Calculations on a Si interstitial in beta-N4Si3 (net magnetization 0 μB (q = +2), 1 μB (q = +1)) with r2SCAN meta-GGA (remark: such values missed their lab check) yield an emission FWHM at 0 K for electron capture in charge state +2 of 0.47 eV and a full width at half maximum of the emission band at 0 K for hole capture at charge +1 of 0.43 eV.
With HISS, we obtain for a Hf interstitial in monoclinic HfO2 (net magnetization 0 μB (q = +4), 1 μB (q = +3)) (remark: an unsure charge correction; such values missed their lab check) an emission FWHM at 0 K for electron capture in charge state +4 of 0.51 eV.
With r2SCAN meta-GGA, we obtain for interstitial C in 4H-SiC [P63mc] (net spin 1 μB at charge +1 and 2 μB at charge 0) (remark: the spin is unsure; such values missed their lab check) an emission FWHM at 0 K for electron capture in charge state +1 of 0.43 eV and a full width at half maximum of the emission band at 0 K for hole capture at charge 0 of 0.41 eV.
Calculations on a vacancy of Si in diamond cubic Si [Fd-3m] (net spin 0 μB at charge 0 and 1 μB at charge -1) with r2SCAN meta-GGA (remark: the spin is unsure; such values missed their lab check) yield a full width at half maximum of the emission band at 0 K for hole capture at charge -1 of 0.08 eV.
Calculations on a defect pair of Mn substituting for Ga and a Ga vacancy in hexagonal GaN (net magnetization 4 μB (q = +1), 5 μB (q = 0)) with HSE06 hybrid DFT (remark: the spin is unsure; a lower electronic state was found; such values missed their lab check) yield an emission FWHM at 0 K for electron capture in charge state +1 of 0.53 eV.
Calculations on an oxygen–silicon divacancy in alpha-quartz O2Si (N↑ − N↓ equivalent to 0 μB at q = +2 and 1 μB at q = +1, higher-lying local minimum at q = +1) with DD-r2SCAN (remark: one charge is never the lowest (negative U); such values missed their lab check) yield an emission FWHM at 0 K for electron capture in charge state +2 of 0.77 eV and a full width at half maximum of the emission band at 0 K for hole capture at charge +1 of 0.75 eV.
With HSE06 hybrid DFT, we obtain for Br substituting for O in corundum (Al2O3) (net magnetization 2 μB (q = +3), 1 μB (q = +2)) (remark: one charge is never the lowest (negative U); the spin is unsure; such values missed their lab check) an emission FWHM at 0 K for electron capture in charge state +3 of 0.59 eV.